| Compound | Case | Theory | Remark | Result |
|---|---|---|---|---|
| polar orthorhombic HfO2 (space group Pca2_1) with 12.5% of the cations replaced by Lu and 12.5% by Ta | at zero stress, one Hf24Lu4Ta4O64 SQS realization, spatially uniform switching, roles of polar and spacer layers exchanged | r²SCAN+rVV10 | not checked against measurements; another path to the same state is lower | ferroelectric switching barrier 74.3 meV per formula unit |
| TiCl4 over fluorinated c-In2O3(111) (bixbyite, 3.4 F_br per nm²) | molecular adsorption, coverage 0.56 nm⁻² | RPA+rSE@PBEsol//r²SCAN+rVV10 | not checked against measurements; a bond of the surface opens | E_ads (negative for stable adsorption) -2.23 eV |